| Compound | Symmetry | Functional | Remark | net magnetization [μB per atom] |
|---|---|---|---|---|
| HgO | I41md | r2SCAN+rVV10 | - | 0.0 |
| MnCoH3 | No. 221 | r2SCAN | - | 0.0 |
| Na2CuAuBr6 | No. 8 | r2SCAN+rVV10 | the magnetic order is undecided | 0.0 |
| chalcopyrite AgAlSe2 | No. 122 | r2SCAN+rVV10 | - | 0.0 |
| K2YGaTe4 | I-4 | r2SCAN | - | 0.0 |
| Zr2Cd4O | No. 164 | r2SCAN | - | 0.0 |
| K2MoCl4 | No. 123 | HSEsol | - | 0.0 |
| SrPr3IrP3 | No. 166 | PBEsol | 4f moments left out | 0.0 |
| Cs2MgCdBr6 | No. 225 | r2SCAN+rVV10 | - | 0.0 |
| Mn2SbO6 | No. 136 | PBE | - | 0.0 |
| K3TaSe5 | No. 176 | r2SCAN+rVV10 | - | 0.0 |
| LuCrSe3 | No. 62 | r2SCAN+rVV10 | - | 0.6 |
| BaFeON | No. 64 | r2SCAN | - | 0.0 |
| LaNdGeS | I-4m2 | r2SCAN+rVV10 | 4f moments left out | 0.0 |
| ZnMnSe2 | P3m1 | r2SCAN | - | 0.0 |
| CoNpTe | No. 216 | r2SCAN+rVV10 | - | 0.0 |